Calculations on an O atom (neighbours Ga at 1.86 Å (which has 4 O), Zn at 1.98 Å (4 O), Zn at 2.06 Å (4 O), In at 2.25 Å (6 O)) in amorphous indium gallium zinc oxide with an atomic ratio of In:Ga:Zn = 2:1:3 (quenched structure 6, no defects) with HSE06 ΔSCF on r2SCAN geometries (remark: not checked against measurements; a learned potential made the glass) yield an O 1s BE shift vs. mean O BE of the defect-free film of 0.59 eV. Calculations on an O atom (in CH5OSi; bonded to H and Si; accepting an H bond from O) of the adsorbed product of the step O-SiHMe(OEt)* + H2O → O-SiHMe(OH)* + EtOH (earlier: SiHMe(OEt)2 binds at O-H and loses OEt as EtOH) on amorphous SiO2 with 4.1 OH per nm² (coverage 0.69 per nm²) with HSE06 ΔSCF on r2SCAN+rVV10 geometries (remark: not checked against measurements; one small patch, and a learned potential made the glass; the surface is metastable, as it has a lower form; the product may have lower forms) yield a ΔE$_{B}$(O 1s) relative to O bound to 2 H in H$_{2}$O(g) of -1.20 eV. With r2SCAN ΔSCF, we obtain for an O atom (neighbours Zn at 1.84 Å (which has 3 O), Zn at 1.94 Å (4 O), Zn at 1.96 Å (4 O), Zn at 2.24 Å (4 O); 3.4 Å from the defect) at an O vacancy holding one H (charge +1; as H on metal; the missing O was bonded to 4 Zn; nearest metals Zn at 1.9 Å, Zn at 2.0 Å, Zn at 2.1 Å, Zn at 2.7 Å and Zn at 3.4 Å) in amorphous In-Zn oxide (In:Zn = 1:3) (remark: not checked against measurements; a learned potential made the glass; without the cell's charged background, about 0.2 eV higher per unit of positive charge) an O 1s BE shift vs. mean O BE of the defect-free film of 0.40 eV. Calculations on an O atom (bonded to 1 Hf at 2.09 Å and 3 In at 2.22 to 2.39 Å; 2.3 Å from the defect's centre; 2.1 Å into the amorphous In2O3 from the interface) at an O vacancy (charge +2; 2.6 Å into the amorphous In2O3 from the interface) in a stack of a-HfO$_{2}$ on a-In$_{2}$O$_{3}$ with PBEsol ΔSCF on HSE06 geometries (remark: atoms' shifts narrowly missed their lab check; one small model of the interface; includes a wider rearrangement of the stack) yield a defect-induced shift in the O 1s binding energy of the same atom of 0.25 eV, a ΔE$_{B}$^initial(O 1s) vs. the same atom without the defect of 0.51 eV and a final-state component of the O 1s CLS vs. the same atom in the defect-free cell of -0.26 eV. Calculations on an O atom (bonded to 3 Hf at 2.03 to 2.19 Å; 3.1 Å from the defect's centre; 3.4 Å into the amorphous HfO2 from the interface) at an O vacancy with added H (charge +3; 5.1 Å into the amorphous HfO2 from the interface) in a stack of a-HfO$_{2}$ on a-InGaZn$_{4}$O$_{7}$ with PBEsol ΔSCF on HSE06 geometries (remark: atoms' shifts narrowly missed their lab check; one small model of the interface; includes a wider rearrangement of the stack; atoms move off their sites; the passivant doesn't stay bonded at the defect; the defect has rebonded away from its first site) yield a core-level shift (CLS) of O 1s from its mean binding energy inside the pristine (defect-free) amorphous HfO$_{2}$ of 0.58 eV, an initial-state O 1s CLS vs. the mean line of the defect-free a-HfO$_{2}$ interior of 0.58 eV and a final-state term in ΔE$_{B}$(O 1s), taking the interior mean of the defect-free amorphous HfO$_{2}$ as zero of 0.00 eV. With PBEsol ΔSCF on HSE06 geometries, we obtain for an O atom (bonded to 2 Ga at 1.81 to 1.82 Å with an angle of 151°; 1.9 Å from the defect's centre; 3.9 Å into the amorphous InGaZnO4 from the interface) at a Ga vacancy with added 2 H (charge -1; 2.4 Å into the amorphous InGaZnO4 from the interface) in a stack of amorphous SiO2 on amorphous InGaZnO4 (remark: atoms' shifts narrowly missed their lab check; one small model of the interface; includes a wider rearrangement of the stack; atoms move off their sites) a defect-induced shift in the O 1s binding energy of the same atom of -0.94 eV, a ΔE$_{B}$^initial(O 1s) vs. the same atom without the defect of -0.91 eV and a final-state component of the O 1s CLS vs. the same atom in the defect-free cell of -0.03 eV. With PBEsol ΔSCF on HSE06 geometries, we obtain for an O atom (bonded to 3 Hf at 2.01 to 2.07 Å; 2.1 Å from the defect's centre; 3.0 Å into the amorphous HfO2 from the interface) at interstitial H (charge -1; 2.9 Å into the amorphous HfO2 from the interface) in a stack of amorphous HfO2 on amorphous SiO2 (remark: atoms' shifts narrowly missed their lab check; one small model of the interface; includes a wider rearrangement of the stack) a defect-induced shift in the O 1s binding energy of the same atom of -0.35 eV, a ΔE$_{B}$^initial(O 1s) vs. the same atom without the defect of -0.41 eV and a final-state component of the O 1s CLS vs. the same atom in the defect-free cell of 0.06 eV. With HSE06 ΔSCF on r2SCAN+rVV10 geometries, we obtain for an O atom (in C4H11O3Si; bonded to C and Si; accepting an H bond from O) of the adsorbed product of the step O-Si(OEt)3* + H2O → O-Si(OH)(OEt)2* + EtOH (earlier: Si(OEt)4 binds at O-H and loses OEt as EtOH) on amorphous InGaZnO4 with 6.9 OH per nm² (coverage 0.86 per nm²) (remark: not checked against measurements; one small patch, and a learned potential made the glass; the surface is metastable, as it has a lower form; the product may have lower forms) an O 1s binding energy shift vs. O bound to C and Si in gaseous Si(OEt)4 of -0.80 eV. Calculations on an O atom (bonded to 2 Si at 1.61 to 1.63 Å with an angle of 140°; 1.6 Å from the defect's centre; 2.9 Å into the amorphous SiO2 from the interface) at a Si dangling bond (backed by three O) (charge 0; spin moment 1 μB; 3.3 Å into the amorphous SiO2 from the interface) in a stack of 1.5% biaxially compressed SiO$_{2}$/Si(001) with HSE06 ΔSCF (remark: atoms' shifts narrowly missed their lab check; one small model of the interface; the mean of any spin-split line) yield a defect-induced shift in the O 1s binding energy of the same atom of -0.12 eV. With HSE06 ΔSCF on r2SCAN geometries, we obtain for an O atom (neighbours Ga at 1.83 Å (which has 4 O), Ga at 1.84 Å (4 O), Zn at 2.13 Å (4 O); 3.5 Å from the defect) at an O vacancy (charge +2; the missing O was bonded to 1 Ga and 2 Zn; nearest metals Ga at 1.9 Å, Zn at 2.6 Å, Zn at 3.0 Å, Ga at 3.0 Å and Zn at 3.6 Å) in amorphous oxide of Ga and Zn in the atomic ratio 1:2 (remark: not checked against measurements; a learned potential made the glass; without the cell's charged background, about 0.2 eV higher per unit of positive charge) an O 1s BE shift vs. mean O BE of the defect-free film of -0.35 eV. Calculations on an O atom (bonded to Ru, and to Hf of the surface) of intact adsorbed RuO4 on hydroxylated m-HfO$_{2}$(-111) surface with terminal OH, bridging OH and H$_{2}$O coverages of 2.3, 2.3 and 2.3 nm⁻² (adsorbed at an areal density of 0.76/nm²) with r2SCAN ΔSCF on r2SCAN+rVV10 geometries (remark: not checked against measurements; a bond of the surface opens; less sure, as electrons probably drifted into a level that the hole pulls down) yield an E$_{B}$(O 1s) − E$_{B}$(O 1s, O bonded to Ru in RuO$_{4}$ gas) of -4.12 eV and an O 1s core-level shift minus its initial-state part, relative to O bonded to Ru in gas-phase RuO$_{4}$ of -2.14 eV. With HSE06 ΔSCF, we obtain for an O atom (bonded to 2 Al at 1.77 to 1.82 Å and 1 In at 2.32 Å; bonded to the added In; 1.8 Å into the amorphous Al2O3 from the interface) at In on Al's site (charge 0; 2.1 Å into the amorphous Al2O3 from the interface) in a stack of a-Al$_{2}$O$_{3}$ on a-InGaZn$_{4}$O$_{7}$ (remark: atoms' shifts narrowly missed their lab check; one small model of the interface) a defect-induced shift in the O 1s binding energy of the same atom of 0.42 eV. With r2SCAN ΔSCF, we obtain for an O atom (bonded to 4 Hf at 2.14 to 2.25 Å; 3.6 Å from the defect's centre; 4.2 Å into the monoclinic HfO2(010) from the electrode's outer plane) at F on O's site (2.4 Å into the monoclinic HfO2(010) from the electrode's outer plane) in a stack of Pt(111)/monoclinic HfO$_{2}$(010)/Pt(111) stack (remark: atoms' shifts narrowly missed their lab check; one small model of the interface) a defect-induced shift in the O 1s binding energy of the same atom of 0.18 eV. With r2SCAN ΔSCF on r2SCAN+rVV10 geometries, we obtain for an O atom (in C5HF6O2; bonded to C, and to 3 Ta of the surface; one of 2 alike) of reacted hexafluoroacetylacetone (enol) (split into C5HF6O2 (on Ta) and H (on Ta)) on bare θ-TaN(0001), ending in Ta (adsorbed at an areal density of 1.12/nm²) (remark: not checked against measurements; the surface is metastable, as it has a lower form; other products may be lower) a core-level O 1s binding-energy shift (relative to O bonded to C in gaseous Hhfac, after adding the adsorbate-free surface's work function) of -1.24 eV, an initial-state part of the O 1s shift (relative to O bonded to C in gaseous Hhfac, after adding the adsorbate-free surface's work function) of 1.80 eV and a final-state (screening) part of the O 1s shift (relative to O bonded to C in gaseous Hhfac, after adding the adsorbate-free surface's work function) of -3.04 eV. Calculations on an O atom (neighbours Ga at 1.88 Å (which has 4 O), In at 2.05 Å (5 O), In at 2.36 Å (7 O), In at 2.44 Å (6 O); 2.31 Å from the defect) at an O vacancy (charge +2; the missing O was bonded to 3 In and 1 Ga; nearest metals In at 2.4 Å, In at 2.4 Å, In at 2.5 Å, Ga at 2.6 Å and Ga at 2.6 Å) in amorphous In-Ga-Zn oxide (In:Ga:Zn = 2:3:1) with LAK ΔSCF on r2SCAN geometries (remark: not checked against measurements; a learned potential made the glass; includes a lasting rearrangement of the glass; without the cell's charged background, about 0.2 eV higher per unit of positive charge) yield an O 1s BE shift vs. mean O BE of the defect-free film of 0.25 eV. With PBEsol ΔSCF on HSE06 geometries, we obtain for an O atom (bonded to 1 Al at 1.80 Å and 2 In at 2.08 to 2.14 Å; 2.9 Å from the defect's centre; 0.1 Å into the amorphous Al2O3 from the interface) at an O vacancy with added Cl (charge +1; 2.5 Å into the bixbyite In2O3 from the interface) in a stack of amorphous Al2O3 on bixbyite In2O3(001) (remark: atoms' shifts narrowly missed their lab check; one small model of the interface; includes a wider rearrangement of the stack; includes this model's interface dipole) a core-level O 1s binding-energy shift (relative to the mean line inside the bixbyite In2O3 without the defect) of 0.10 eV, an initial-state part of the O 1s shift (relative to the mean line inside the bixbyite In2O3 without the defect) of -0.43 eV and a final-state (screening) part of the O 1s shift (relative to the mean line inside the bixbyite In2O3 without the defect) of 0.53 eV. Calculations on an O atom (bonded to C and Ru, and to Ru of the surface; O-C 1.29 Å, O-Ru 2.12 Å, O-surface Ru 2.30 Å; one of 2 alike) of intact adsorbed Ru(acac)3 on clean Ru(0001) (adsorbed at an areal density of 0.63/nm²) with r2SCAN ΔSCF on r2SCAN+rVV10 geometries (remark: not checked against measurements; partly dissociated, with a bond stretched by over 18%) yield a XPS chemical shift of O 1s vs. O bonded to 2 H in H$_{2}$O(g) (adsorbate-free surface work function added) of -2.90 eV, an O 1s binding-energy shift excluding final-state relaxation, with the pre-adsorption surface work function added (reference: O bonded to 2 H in gas-phase H$_{2}$O) of 2.22 eV and a final-state (FS) term of the O 1s CLS (ref. O bound to 2 H in H$_{2}$O gas, adsorbate-free surface WF added) of -5.12 eV. Calculations on an O atom (neighbours Ga at 1.81 Å (which has 4 O), Ga at 1.85 Å (4 O), In at 2.31 Å (3 O); 3.57 Å from the defect) at an O vacancy holding one H (charge -1; as H on metal; the missing O was bonded to 1 In, 1 Ga and 1 Zn; nearest metals In at 1.6 Å, Zn at 1.9 Å, Ga at 2.1 Å, Ga at 3.1 Å and Ga at 3.3 Å) in amorphous indium gallium zinc oxide with an atomic ratio of In:Ga:Zn = 1:2:1 with r2SCAN ΔSCF (remark: not checked against measurements; a learned potential made the glass; it may ionize in a larger cell; metals trap two of the electrons, and in HSE06 such forms are almost never as stable as charge +1; includes a lasting rearrangement of the glass; without the cell's charged background, about 0.2 eV higher per unit of positive charge) yield an O 1s BE shift vs. mean O BE of the defect-free film of -0.31 eV. Calculations on an O atom (bonded to 3 Hf at 2.02 to 2.07 Å; 5.0 Å from the defect's centre; 4.8 Å into the amorphous HfO2 from the other interface) at an O vacancy (charge 0; 4.2 Å into the amorphous HfO2 from the interface) in a stack of a-HfO$_{2}$ on monolayer MoS$_{2}$ with PBEsol ΔSCF on HSE06+D3(BJ) geometries (remark: atoms' shifts narrowly missed their lab check; one small model of the interface) yield a core-level shift (CLS) of O 1s from its mean binding energy inside the pristine (defect-free) amorphous HfO$_{2}$ of 0.26 eV, an initial-state O 1s CLS vs. the mean line of the defect-free a-HfO$_{2}$ interior of 0.23 eV and a final-state term in ΔE$_{B}$(O 1s), taking the interior mean of the defect-free amorphous HfO$_{2}$ as zero of 0.03 eV. With PBEsol ΔSCF on HSE06 geometries, we obtain for an O atom (bonded to 4 Al at 1.79 to 2.08 Å; 2.5 Å from the defect's centre; 2.9 Å into the amorphous Al2O3 from the interface) at an O vacancy (charge +2; 3.5 Å into the amorphous Al2O3 from the interface) in a stack of Al2O3 on Ge(001) (remark: atoms' shifts narrowly missed their lab check; one small model of the interface; includes a wider rearrangement of the stack) a core-level shift (CLS) of O 1s from its mean binding energy inside the pristine (defect-free) amorphous Al$_{2}$O$_{3}$ of 1.28 eV, an initial-state O 1s CLS vs. the mean line of the defect-free a-Al$_{2}$O$_{3}$ interior of 1.42 eV and a final-state term in ΔE$_{B}$(O 1s), taking the interior mean of the defect-free amorphous Al$_{2}$O$_{3}$ as zero of -0.14 eV. Calculations on an O atom (of a hydroxyl; neighbours Ga at 1.84 Å (which has 4 O), Ga at 1.89 Å (5 O); H at 1.027 Å; 1.03 Å from the defect) at interstitial H (charge +1; as a hydroxyl; nearest metals Ga at 2.3 Å, Ga at 2.5 Å, In at 2.8 Å, Ga at 2.8 Å and In at 3.3 Å) in amorphous oxide of In and Ga in the atomic ratio 1:5 with r2SCAN ΔSCF (remark: a learned potential made the glass; includes a lasting rearrangement of the glass; without the cell's charged background, about 0.2 eV higher per unit of positive charge) yield an O 1s BE shift vs. mean O BE of the defect-free film of 1.04 eV. Calculations on an O atom (in C9H21O3Ti; bonded to C and Ti; one of 2 alike) of the adsorbed product of the step O-H* + Ti(OiPr)4 → O-Ti(OiPr)3* + iPrOH on hydroxylated (0001) surface of wurtzite ZnO with 5.6 bridging OH groups per nm² (adsorbed at an areal density of 0.92/nm²) with HSE06 ΔSCF on r2SCAN+rVV10 geometries (remark: not checked against measurements; the slab has an unscreened polarization field; the product may have lower forms) yield a core-level O 1s binding-energy shift relative to O bonded to C and Ti in gaseous Ti(OiPr)4 of -3.04 eV. Calculations on an O atom (bonded to 2 Si at 1.60 to 1.63 Å with an angle of 133°; 3.3 Å from the defect's centre; 1.3 Å into the amorphous SiO2 from the interface) at a Ge dangling bond (backed by three Si) (charge 0; spin moment 1 μB; 0.6 Å into the Si0.75Ge0.25 from the interface) in a stack of relaxed Si$_{0.75}$Ge$_{0.25}$(001) capped with SiO$_{2}$ with HSE06 ΔSCF (remark: atoms' shifts narrowly missed their lab check; one small model of the interface; the alloy is an ordered stand-in; the mean of any spin-split line) yield a defect-induced shift in the O 1s binding energy of the same atom of -0.04 eV. With r2SCAN ΔSCF on HSE06 geometries, we obtain for an O atom (bonded to 2 Si at 1.59 to 1.64 Å with an angle of 168°; 2.8 Å from the defect's centre; 2.6 Å into the amorphous SiO2 from the interface at the Si face (0001) of 4H-SiC) at a Si dangling bond (backed by three C) with added SH (charge 0; 0.8 Å into the amorphous SiO2 from the interface at the Si face (0001) of 4H-SiC) in a stack of SiO$_{2}$/4H-SiC structure with polar interfaces (remark: atoms' shifts narrowly missed their lab check; one small model of the interface) a core-level shift (CLS) of O 1s from its mean binding energy inside the pristine (defect-free) amorphous SiO$_{2}$ of -0.91 eV. With HSE06 ΔSCF on r2SCAN geometries, we obtain for an O atom (neighbours Zn at 1.87 Å (which has 4 O), Zn at 1.97 Å (4 O), Zn at 2.03 Å (4 O), In at 2.23 Å (5 O); 3.72 Å from the defect) at an O vacancy (charge +2; the missing O was bonded to 1 In and 3 Zn; nearest metals Zn at 2.0 Å, Zn at 2.0 Å, In at 2.4 Å, Zn at 2.5 Å and Zn at 2.9 Å) in amorphous indium gallium zinc oxide with an atomic ratio of In:Ga:Zn = 1:3:6 (remark: not checked against measurements; a learned potential made the glass; without the cell's charged background, about 0.2 eV higher per unit of positive charge) an O 1s BE shift vs. mean O BE of the defect-free film of 0.10 eV. With HSE06 ΔSCF on r2SCAN geometries, we obtain for an O atom (neighbours In at 2.12 Å (which has 5 O), In at 2.12 Å (6 O), In at 2.18 Å (6 O), Zn at 2.32 Å (5 O)) in amorphous oxide of In and Zn in the atomic ratio 5:1 (quenched structure 7, no defects) (remark: not checked against measurements; a learned potential made the glass) an O 1s BE shift vs. mean O BE of the defect-free film of -0.28 eV. With r2SCAN ΔSCF on r2SCAN+rVV10 geometries, we obtain for an O atom (bonded to H and C; donating an H bond to O) of intact adsorbed hexafluoroacetylacetone (enol) on clean Pd(111) (adsorbed at an areal density of 0.95/nm²) (remark: not checked against measurements) a core-level O 1s binding-energy shift (relative to O bonded to H and C in gaseous Hhfac, after adding the adsorbate-free surface's work function) of -2.97 eV, an initial-state part of the O 1s shift (relative to O bonded to H and C in gaseous Hhfac, after adding the adsorbate-free surface's work function) of -0.26 eV and a final-state (screening) part of the O 1s shift (relative to O bonded to H and C in gaseous Hhfac, after adding the adsorbate-free surface's work function) of -2.71 eV. With HSE06 ΔSCF on r2SCAN geometries, we obtain for an O atom (neighbours Ga at 1.81 Å (which has 4 O), Ga at 1.92 Å (4 O), Zn at 2.05 Å (3 O); 2.45 Å from the defect) at interstitial H (charge -1; as H on metal; nearest metals Zn at 1.6 Å, Ga at 1.9 Å, Ga at 2.9 Å, Ga at 2.9 Å and Ga at 3.0 Å) in amorphous Ga-Zn oxide (Ga:Zn = 2:1) (remark: not checked against measurements; a learned potential made the glass; usually not the lowest form at this charge; without the cell's charged background, about 0.2 eV higher per unit of positive charge) an O 1s BE shift vs. mean O BE of the defect-free film of -0.89 eV. With PBEsol ΔSCF on r2SCAN+rVV10 geometries, we obtain for an O atom (in C5H7O2; bonded to C, and to Y of the surface; accepting an H bond from O) of reacted acetylacetone (enol) (split into C5H7O2 (on Y) and H (on O)) on hydroxylated bixbyite Y$_{2}$O$_{3}$(111) surface with 3.1 bridging OH groups per nm² (adsorbed at an areal density of 0.52/nm²) (remark: not checked against measurements; other products may be lower) an O 1s core-electron binding energy (CEBE) shift referenced to O attached to C in an isolated Hacac molecule of -1.53 eV. With r2SCAN ΔSCF on r2SCAN+rVV10 geometries, we obtain for an O atom (bonded to C, and to La of the surface; accepting an H bond from O) of intact adsorbed HCOOH on hexagonal La$_{2}$O$_{3}$(0001) hydroxylated to 10.0 OH groups/nm² (adsorbed at an areal density of 0.83/nm²) (remark: its lab check passed, but had no case like this; one of several forms of this termination; the surface is metastable, as it has a lower form; the substrate's O line converged slowly; at best metastable, as a reacted form is lower; a bond of the surface opens; a little less sure, as it converged slowly) an O 1s CLS relative to the substrate component of 2.37 eV and an O 1s XPS shift due to final-state effects, measured from the substrate's own peak of 1.52 eV. Calculations on an O atom (bonded to 1 W at 1.78 Å and 1 Ga at 1.90 Å with an angle of 133°; bonded to the added W; 2.4 Å into the amorphous In3GaZn2O8 from the interface) at W on In's site with added H (charge +4; 4.5 Å into the amorphous In3GaZn2O8 from the interface) in a stack of a-HfO$_{2}$ on a-In$_{3}$GaZn$_{2}$O$_{8}$ with PBEsol ΔSCF on HSE06 geometries (remark: atoms' shifts narrowly missed their lab check; one small model of the interface; includes a wider rearrangement of the stack) yield a defect-induced shift in the O 1s binding energy of the same atom of 1.47 eV, a ΔE$_{B}$^initial(O 1s) vs. the same atom without the defect of 1.40 eV and a final-state component of the O 1s CLS vs. the same atom in the defect-free cell of 0.07 eV. With PBEsol ΔSCF on HSE06 geometries, we obtain for an O atom (bonded to 3 Ga at 1.86 to 2.05 Å; 2.1 Å from the defect's centre; 1.6 Å into the β-Ga2O3 from the interface) at an O vacancy (charge +2; 3.1 Å into the β-Ga2O3 from the interface) in a stack of a-Al$_{2}$O$_{3}$/β-Ga$_{2}$O$_{3}$(-201) (remark: atoms' shifts narrowly missed their lab check; one small model of the interface; the glass has partly ordered) an O 1s XPS binding-energy shift relative to the mean peak position in defect-free β-Ga$_{2}$O$_{3}$ of 0.70 eV, an initial-state part of the O 1s shift (relative to the mean line inside the β-Ga2O3 without the defect) of 0.66 eV and a final-state (screening) part of the O 1s shift (relative to the mean line inside the β-Ga2O3 without the defect) of 0.04 eV.